| Crystal | Symmetry | Functional | Remark | Result |
|---|---|---|---|---|
| K2Li4BiAs | Pmm2 | hybrid DFT (HSE06) | - | highest zone-centre vibration of the computed cell 429.8 cm⁻¹; energy of mixing from KLi2Bi and KLi2As in the Pmmn structure 11.86 meV/atom |
| Nb<sub>2</sub>Co<sub>2</sub>GaBi | I-42d, No. 122 | DFT (r2SCAN) | doubtful: two programs disagree under PBEsol | mean electron mass 1.27 electron masses |
| Sc3Ni2Hg | P4/mmm | SevenNet-l3i5 (machine-learned potential) | - | energy of formation -0.48 eV per atom |
| Sr<sub>3</sub>AgPd<sub>2</sub>Zn<sub>3</sub>Ga<sub>3</sub> | Cm, No. 8 | DFT (LDA) | doubtful: it includes the strain energy of another functional's geometry | energy of formation -0.42 eV per atom |